a short-circuited capacitor of monoclinic P21/c ZrO₂ (001) between N-terminated TiN(111) electrodes (8 cation planes thick, clamped to the polar phase's lattice, twofold axis a along the polar phase's long axis, rock-salt TiN strained to fit the film, abrupt single-domain model) was studied in LDA on r2SCAN+rVV10 geometries (remark: not checked against measurements; the film didn't stay uniform, so its phase and any polarization are only the starting ones; an electrode reconstructed; an electrode reconstructed in the reference capacitor), where its total energy of the capacitor minus that of its polar-film counterpart equals -5 meV per formula unit.